Formula & Symmetry & System & Functional & Result & expt. \\
\hline
orthorhombic Sc$_{4}$Sb$_{3}$Te & #65 & neutral B interstitial defect (B$_{i}$), 32-atom simulation cell & r2SCAN+SOC & average DOS within approximately ±0.4 eV of the Fermi level 0.379 states/eV per atom & - \\
orthorhombic Sn$_{2}$CaTe$_{3}$ & #71 & (010) slab, 9.4 Å slab & DFT (PBEsol) & calculated electronic band gap 0.51 eV & - \\
rhombohedral YLaAsSb & #160 & neutral La-on-Y antisite defect (La$_{Y}$), 28-site supercell, all Δμ = 0 relative to the elemental phases & r2SCAN meta-GGA & E$_{form}$ -0.03 eV & - \\
cubic IrGe & #198 & - & r2SCAN meta-GGA & lattice parameter a 4.887 Å; mass density 15.07 g/cm3; mean NN distance 2.553 Å; avg. distance from Ir to its 13 NNs 2.815 Å & - \\
TaW2MoAs6 & Cm & neutral W-on-As antisite (next to 1 Mo and 3 W), 30-atom cell & HSE06 hybrid DFT & average DOS within approximately ±0.4 eV of the Fermi level 0.303 states/eV per atom & - \\
tetragonal TiZr$_{4}$C$_{5}$ & #139 & (110) slab, 9.2 Å slab & PET-OMat-S (machine-learned potential) & specific surface energy 1.50 J/m² & - \\
epsilon-FeSi & #198 & Os-on-Fe substitution (Os$_{Fe}$), 1/16 substitution & PBEsol0 & calculated largest energy gap near the Fermi level 2.058 eV; calculated E$_{LUMO}$ − E$_{HOMO}$ 2.058 eV & undoped FeSi (B20 (ε), P213): band gap = 0.05 eV \\
orthorhombic Co$_{3}$InAu$_{2}$Ni$_{10}$ & #47 & - & DFT (PBEsol) & B$_{0}$ 203 GPa & - \\